According to HSE06 hybrid DFT, CoNi7 [Fm-3m] has a calculated energy band gap of 0.00 eV.
At the HSE06 hybrid DFT level, Cd3PtGa3Ge2 [P-62m] (at 3 GPa) shows a calculated energy band gap of 0.00 eV.
According to GGA-PBEsol, Y2Au3Si [No. 25] has a calculated energy band gap of 0.00 eV.
At the HSE06+D3(BJ) level, Hf2NbS3Te3 [No. 156] (-3% (0001) biaxial strain) shows a calculated energy band gap of 0.00 eV.
At the HSE06 hybrid DFT level, CsCdSb [No. 186] shows a calculated energy band gap of 0.37 eV.
According to DD-RSH-CAM, C9H7P3 [No. 2] ((001) in-plane biaxial strain of +2%, no out-of-plane cell relaxation) has a calculated energy band gap of 2.86 eV.
According to M05-2X, Pb2ZrTiN4 [P4mm] has a calculated energy band gap of 3.62 eV.
At the GW (G0W0@r²SCAN) level, Li2HgGeS2Se2 [Fmm2] (on the lattice of Li2HgSiS2Se2) shows a calculated energy band gap of 2.58 eV.
At the HSE06 hybrid DFT level, TaNb2Si6 [No. 21] shows a calculated energy band gap of 0.00 eV.
At the r2SCAN meta-GGA level, C12H4F4Cl2O2 [P-1] shows a calculated energy band gap of 1.37 eV.
At the HSE06 hybrid DFT level, CoPt3Al12 [P4/mmm] (-2.25% biaxial strain in the (001) plane, other dimensions held) shows a calculated energy band gap of 0.00 eV.
At the HSE06 hybrid DFT level, Co3Fe2Pt [No. 156] shows a calculated energy band gap of 0.00 eV.
According to GGA-PBEsol, Cu2ZnVS4 [No. 121] (same cell size and shape as Cu2ZnSnS4) (remark: doubtful: it relaxed to a cell whose proportions differ from the given one's by over 8%) has a calculated energy band gap of 0.00 eV.
According to HSE06 hybrid DFT, UIr2Ge2 [No. 139] (remark: not the ground state) has a calculated energy band gap of 0.00 eV.
According to HSE06 hybrid DFT, Pb2Cd3SnS6 [No. 156] (same cell size and shape as Pb2Cd3SnSe6) (remark: doubtful: a control may not isolate what it is meant to, or may not be quite as described) has a calculated energy band gap of 1.34 eV.
At the HSE06 hybrid DFT level, ZnTiP2O8 [C2/m] shows a calculated energy band gap of 3.90 eV.